## LaScP2 [R-3m], (10-10) surface, 11.5 Å film
PBEsol results
mean distance to the nearest neighbour: 2.605 Å
distance between the film's outermost nuclei: 10.56 Å
shortest distance between two atoms: 2.274 Å

## Nb2WMo (110) [F-43m, No. 216], 9.0 Å film
r²SCAN results
mean distance to the nearest neighbour: 2.697 Å
distance between the film's outermost nuclei: 6.916 Å
shortest distance between two atoms: 2.646 Å

## Ti3Co2Al (110) [P4/mmm, No. 123], 8.0 Å film
PBEsol results
mean distance to the nearest neighbour: 2.471 Å
distance between the film's outermost nuclei: 6.419 Å
shortest distance between two atoms: 2.328 Å

## MgLaAgSi2 [I-4m2], (100) surface, 6.4 Å film
r²SCAN results
mean distance to the nearest neighbour: 2.616 Å
distance between the film's outermost nuclei: 5.054 Å
shortest distance between two atoms: 2.315 Å

## RuCoNi2 [P-6m2], (11-20) surface, 3.8 Å film
PBEsol results
mean distance to the nearest neighbour: 2.331 Å
distance between the film's outermost nuclei: 2.409 Å
shortest distance between two atoms: 2.195 Å

## ScFe4P2 (001) [P42/mnm, No. 136], 7.0 Å film
PBEsol results
mean distance to the nearest neighbour: 2.292 Å
distance between the film's outermost nuclei: 5.494 Å
shortest distance between two atoms: 2.214 Å

## orthorhombic WP2 (100), 9.5 Å film
r²SCAN results
mean distance to the nearest neighbour: 2.263 Å
distance between the film's outermost nuclei: 8.182 Å
shortest distance between two atoms: 2.157 Å

## GaAl4As5 [I-4m2], (100) surface, 4.0 Å film
HSE06 results
mean distance to the nearest neighbour: 2.389 Å
distance between the film's outermost nuclei: 2.588 Å
shortest distance between two atoms: 2.386 Å

## In2GaN3 (11-20) [P-3m1, No. 164], 9.6 Å film
r²SCAN results
mean distance to the nearest neighbour: 2.084 Å
distance between the film's outermost nuclei: 8.385 Å
shortest distance between two atoms: 1.901 Å

## CaNi4Ge6 (001) [I-42m, No. 121], 8.7 Å film
r²SCAN results
mean distance to the nearest neighbour: 2.395 Å
distance between the film's outermost nuclei: 8.149 Å
shortest distance between two atoms: 2.241 Å

## CeS2 (100) [P4/nmm, No. 129], 4.0 Å film
r²SCAN results
mean distance to the nearest neighbour: 2.738 Å
distance between the film's outermost nuclei: 2.550 Å
shortest distance between two atoms: 2.738 Å

## ScPdNiGa [F-43m], (110) surface, 4.3 Å film
r²SCAN results
mean distance to the nearest neighbour: 2.499 Å
distance between the film's outermost nuclei: 2.467 Å
shortest distance between two atoms: 2.447 Å

## Pd3Te2 (010) [Ibam, No. 72], 16.4 Å film
r²SCAN results
mean distance to the nearest neighbour: 2.655 Å
distance between the film's outermost nuclei: 14.20 Å
shortest distance between two atoms: 2.579 Å

## Hf2WTiO8 [Cmm2], (010) surface, 10.1 Å film
r²SCAN results
mean distance to the nearest neighbour: 1.956 Å
distance between the film's outermost nuclei: 9.326 Å
shortest distance between two atoms: 1.815 Å

## LuVO3 perovskite (001), 10.3 Å film
r²SCAN results
mean distance to the nearest neighbour: 2.000 Å
distance between the film's outermost nuclei: 9.336 Å
shortest distance between two atoms: 1.869 Å

## NaAlI4 (100) [I-4, No. 82], 7.1 Å film
HSE06 results
mean distance to the nearest neighbour: 2.632 Å
distance between the film's outermost nuclei: 6.455 Å
shortest distance between two atoms: 2.533 Å

## CoAl5 (11-20) [P-3m1, No. 164], 8.4 Å film
PBEsol results
mean distance to the nearest neighbour: 2.555 Å
distance between the film's outermost nuclei: 6.980 Å
shortest distance between two atoms: 2.299 Å

## V5W4Ru, film with its surfaces parallel to the (101) planes, about 9 Å thick ({510} on the underlying cubic axes), with Cr for the outermost V
PBEsol results
mean distance to the nearest neighbour: 2.554 Å
height between the outermost atoms: 8.153 Å
distance from a replaced site to the nearest atom of the rest of the film: 2.553 Å

## K2NaTiOF5 [I4mm], (100) surface, 8.8 Å film
HSE06 results
mean distance to the nearest neighbour: 2.098 Å
distance between the film's outermost nuclei: 8.352 Å
shortest distance between two atoms: 1.680 Å

## FeCo2Pt, film with its surfaces parallel to the (100) planes, about 7 Å thick, with Mn for the outermost Fe
PBEsol results
mean distance to the nearest neighbour: 2.462 Å
height between the outermost atoms: 5.572 Å
distance from a replaced site to the nearest atom of the rest of the film: 2.570 Å

## CdGa4Bi4S (010) [R3m, No. 160], 6.6 Å film
r²SCAN results
mean distance to the nearest neighbour: 2.630 Å
distance between the film's outermost nuclei: 5.077 Å
shortest distance between two atoms: 2.243 Å

## Ga4NP2Sb [P3m1], (11-20) surface, 7.6 Å film
r²SCAN results
mean distance to the nearest neighbour: 2.198 Å
distance between the film's outermost nuclei: 7.260 Å
shortest distance between two atoms: 1.840 Å

## LaPtBN (100) [P4/nmm, No. 129], 7.6 Å film
r²SCAN results
mean distance to the nearest neighbour: 1.888 Å
distance between the film's outermost nuclei: 5.964 Å
shortest distance between two atoms: 1.409 Å

## Nb3Au2 (110) [I4/mmm, No. 139], 7.2 Å film
r²SCAN results
mean distance to the nearest neighbour: 2.775 Å
distance between the film's outermost nuclei: 4.958 Å
shortest distance between two atoms: 2.722 Å